First-principles data

When a neutral silicon vacancy (V_{Si}) (site 5 of 5) in CSi₉ in I-4m2 (50-atom cell, C-rich) is calculated with PET-MAD-S 1.6 (machine-learned potential), the formation energy is 2.73 eV.
When CSi₃Ta₄ in Pm-3m is calculated with DFT-PBEsol (remark: doubtful: it includes the strain energy of another functional's geometry), the energy of mixing from TaC and TaSi in the Fm-3m structure is 310.5 meV/atom.
When Ag₂Al₂Cu in C2/m is calculated with PET-OMat-S (machine-learned potential), the formation energy is -0.07 eV per atom.
When O₂Si in P2₁ is calculated with DFT-PBEsol, the lattice constant a is 5.007 Å, the lattice constant b is 8.337 Å and the lattice constant c is 5.087 Å.
When indium-site thallium (Tl_{In}) in Al₃C₃In in P-6m2 (1 in 4) is calculated with DFT (LDA), the density of states within about 0.4 eV of the Fermi level is 0.255 states/eV per atom.
When CrNbO₄ in I-4m2 is calculated with DFT-PBEsol, the volume is 11.8 Å³ per atom.
We ran PET-OMAD-S (machine-learned potential) on Nb₂Se₆Ta in C2/m (remark: doubtful: it includes the strain energy of another functional's geometry) and found that its formation energy is -0.85 eV per atom.
When AlW2 in Fmmm is calculated with DFT-PBEsol, the volume is 15.3 Å³ per atom.
We ran hybrid DFT (HSE06) on a two-dimensional (2D) nanosheet of Al₂I₂P₂Zn in Fmm2 (2 layers) (remark: doubtful) and found that its electron affinity is 3.65 eV.
We ran DFT-PBEsol on a (11-20)-oriented surface of MgO₂Zn in P3m1 (9.8 Å film) and found that its mean distance to the nearest neighbour is 1.928 Å, its distance between the film's outermost nuclei is 8.239 Å and its shortest distance between two atoms is 1.868 Å.
We ran DFT (r2SCAN) on a two-dimensional (2D) nanosheet of SnTe₄Zr and found that its density of states within about 0.4 eV of the Fermi level is 0.325 states/eV per atom.
When a two-dimensional (2D) nanosheet of SSb₂Te₂ in R3m (2 layers) is calculated with PBE+D3(BJ) (remark: doubtful), the ionization energy is 4.21 eV.
When a (11-20)-oriented surface of CuInSSe in R3m (4.0 Å film) is calculated with DFT-PBE, the surface energy is 0.21 J/m².
We ran PBE+D4 on a (110)-oriented surface of zincblende GaP (5.8 Å film) (remark: doubtful: it includes the strain energy of another functional's geometry) and found that its surface energy is 1.12 J/m². In experiments on it, the surface energy is 1.9 J/m² (zinc-blende, (110) face).
We ran rSCAN on magnesium-site cadmium (Cd_{Mg}) in Mg₄O₈SiSn in F-43m (1 in 8) (remark: doubtful: it includes the strain energy of another functional's geometry) and found that its substitution energy is 4.36 eV.
When a neutral fluorine vacancy (V_{F}) in a sheet of BiFS₂Sr (20-atom cell) is calculated with DFT-PBEsol (remark: doubtful), the work function is 3.52 eV.
We ran DFT-PBEsol on neutral lithium in an interstitial position (Liᵢ) in CGeSi₂ in R3m (32-atom cell, from the pure elements) (remark: doubtful: it includes the strain energy of another functional's geometry) and found that its formation energy is 1.18 eV.
We ran DFT (r2SCAN) on a slab cut parallel to the (001) plane of Ti₂Zn (about 11 Å thick) and found that its density of states within about 0.2 eV of the Fermi level is 1.234 states/eV per atom.
When a neutral Au-on-Li antisite (next to 4 Ge and 4 Li) in Li2AuGe in F-43m (32-atom cell, from the pure elements) is calculated with DFT-PBE, the formation energy is 0.90 eV.
We ran r²SCAN+rVV10 on a neutral bismuth vacancy (V_{Bi}) in Bi₂GeO₅ in Cmc2₁ (32-atom cell) and found that its net spin moment of the cell is 1 μB and its largest spin moment on one atom is 0.119 μB.
We ran DFT (r2SCAN) on molybdenum-site niobium (Nb_{Mo}) in MoN₂W in Pmc2₁ (1 in 8) and found that its density of states within about 0.4 eV of the Fermi level is 0.364 states/eV per atom.
When Cd₂SSe₂Sn in P3m1 is calculated with SCAN (remark: doubtful), the density of states within about 0.4 eV of the Fermi level is 0.058 states/eV per atom.
When a neutral N vacancy (next to 2 Si) in ZrSi5N8 in I-4 (28-atom cell) is calculated with DFT-PBEsol, the net spin moment of the cell is 1 μB and the largest spin moment on one atom is 0.200 μB.
When boron-site gallium (Ga_{B}) in BInSc₃ in R-3m (1 in 7) is calculated with DFT (r2SCAN) (remark: doubtful: the average over energy may be far from the value at the Fermi level itself, and can even change the other way), the density of states within about 0.4 eV of the Fermi level is 0.696 states/eV per atom.